{"compound": "LaCsTe2", "space_group": "R-3m, #166", "method": "PET-OMat-S+D3(BJ) (machine-learned potential)", "enthalpy of formation [eV/atom]": -1.48}